Simulation summary

Fe24AsS23 (P4mm) | r2SCAN | density 3.80 g/cm³ | formation energy ΔE_cp relative to the most competing phases 13 meV atom⁻¹ | atomization energy per atom 4.33 eV per atom | electronic density of states at the Fermi level N(E_F) 0.24 per eV per atom
Zn3InSi (zinc indium silicide) (Cmcm, No. 63) | r2SCAN | density 6.25 g/cm³ | formation energy ΔE_cp relative to the most competing phases 53 meV atom⁻¹ | atomization energy per atom 2.25 eV per atom | electronic density of states at the Fermi level N(E_F) 0.28 per eV per atom
CrNbRuSe6 (chromium niobium ruthenium selenide) (P-1, No. 2) | r²SCAN+rVV10 | density 6.27 g/cm³ | formation energy ΔE_cp relative to the most competing phases 50 meV atom⁻¹ | atomization energy per atom 4.43 eV per atom | electronic density of states at the Fermi level N(E_F) 0.26 per eV per atom
LaGa3O3 (lanthanum gallium oxide) (Pmma, No. 51) | r2SCAN | density 5.27 g/cm³ | formation energy ΔE_cp relative to the most competing phases 191 meV atom⁻¹ | atomization energy per atom 4.92 eV per atom | electronic density of states at the Fermi level N(E_F) 0.06 per eV per atom
Yb2MoN4 (P21/c) | r2SCAN | density 8.30 g/cm³ | formation energy ΔE_cp relative to the most competing phases 53 meV atom⁻¹ | atomization energy per atom 5.19 eV per atom | electronic density of states at the Fermi level N(E_F) 0.42 per eV per atom
HgThMoSe6 (mercury thorium molybdenum selenide) (P1, No. 1) | r²SCAN+rVV10 | density 6.84 g/cm³ | formation energy ΔE_cp relative to the most competing phases 70 meV atom⁻¹ | atomization energy per atom 4.19 eV per atom
Cu3Ir4O12 (copper iridium oxide) (Im-3, No. 204) | r²SCAN+U | density 9.41 g/cm³ | formation energy ΔE_cp relative to the most competing phases 63 meV atom⁻¹ | electronic density of states at the Fermi level N(E_F) 0.42 per eV per atom
ScW2Ge (Pmma) | r2SCAN | density 11.49 g/cm³ | formation energy ΔE_cp relative to the most competing phases 97 meV atom⁻¹ | atomization energy per atom 6.31 eV per atom | electronic density of states at the Fermi level N(E_F) 0.44 per eV per atom
Sc2ZrTc intermetallic (Cmcm, No. 63) | r2SCAN | density 5.48 g/cm³ | formation energy ΔE_cp relative to the most competing phases 32 meV atom⁻¹ | atomization energy per atom 5.17 eV per atom | electronic density of states at the Fermi level N(E_F) 0.70 per eV per atom
Sc4FeSe (scandium iron selenide) (Pnma, No. 62) | r2SCAN | density 4.27 g/cm³ | formation energy ΔE_cp relative to the most competing phases 74 meV atom⁻¹ | atomization energy per atom 4.46 eV per atom | electronic density of states at the Fermi level N(E_F) 0.63 per eV per atom
PdB3 (C2/m) | r2SCAN | density 6.54 g/cm³ | formation energy ΔE_cp relative to the most competing phases 292 meV atom⁻¹ | atomization energy per atom 5.48 eV per atom | electronic density of states at the Fermi level N(E_F) 0.13 per eV per atom
Ba2V5As5 (barium vanadium arsenide) (I4/m, No. 87) | PBEsol | density 5.95 g/cm³ | formation energy ΔE_cp relative to the most competing phases 120 meV atom⁻¹ | electronic density of states at the Fermi level N(E_F) 0.66 per eV per atom